Compound & Symmetry & Case & Functional & Result \\
\hline
BaSrSbI & R3m & - & PET-OMat-S (machine-learned potential) & softest optical mode frequency at q = 0 (negative if unstable) 42.80 cm⁻¹ \\
CrB-type YGe & - & +1.6% biaxial strain in the (001) plane & HSE & softest optical mode frequency at q = 0 (negative if unstable) 104.9 cm⁻¹ \\
orthorhombic HfNb$_2$AlC$_4$ & Pmmm & - & GGA-PBEsol & softest optical mode frequency at q = 0 (negative if unstable) 143.3 cm⁻¹; dimensionless electron–phonon coupling λ$_{el}$-ph 0.597; electron MFP at 300 K 5.478 nm \\
trigonal Pd$_2$NiSi$_6$ & P$\bar{3}$m1 & - & GGA-PBEsol & softest optical mode frequency at q = 0 (negative if unstable) 42.27 cm⁻¹; e-ph resistivity at 300 K (I ∥ ab) 20.29 uOhm cm; c-axis ρ$_e$-ph at 300 K 27.63 uOhm cm; dimensionless electron–phonon coupling λ$_{el}$-ph 0.477; electron MFP at 300 K 6.946 nm \\
TiPdGe & F-43m & - & SevenNet-0+D3(BJ) (machine-learned potential) & softest optical mode frequency at q = 0 (negative if unstable) 178.4 cm⁻¹ \\
monoclinic TaTiMo$_2$Si$_4$ & Pm & - & GGA-PBEsol & softest optical mode frequency at q = 0 (negative if unstable) 114.3 cm⁻¹; dimensionless electron–phonon coupling λ$_{el}$-ph 0.453; electron MFP at 300 K 3.397 nm \\
hexagonal Ba$_2$Zn$_2$SiGa & P$\bar{6}$m2 & - & PET-MAD-S 1.6 (machine-learned potential) & softest optical mode frequency at q = 0 (negative if unstable) 62.19 cm⁻¹ \\
YBS3 & C2/m & +2.25% biaxial strain in the (001) plane & PET-OMAD-S (machine-learned potential) & softest optical mode frequency at q = 0 (negative if unstable) 109.3 cm⁻¹ \\
HfAu2In & P4/mmm & - & HSE & softest optical mode frequency at q = 0 (negative if unstable) 49.08 cm⁻¹ \\
cubic gallium orthoniobate & F$\bar{4}$3m & - & GGA-PBEsol & softest optical mode frequency at q = 0 (negative if unstable) 24.90 cm⁻¹; one-third of the trace of the high-frequency dielectric tensor 2.443; directionally averaged long-wavelength refractive index 1.563; optical anisotropy Δn (n$_e$ − n$_o$) 0.000 \\
rhombohedral ordered Mg$_{0.5}$Cd$_{0.5}$O & R3m & - & GGA-PBEsol & softest optical mode frequency at q = 0 (negative if unstable) 86.37 cm⁻¹ \\
LaAuGa6 & P4/mmm & -1% biaxial strain in the (100) plane & GGA-PBEsol & softest optical mode frequency at q = 0 (negative if unstable) 43.87 cm⁻¹ \\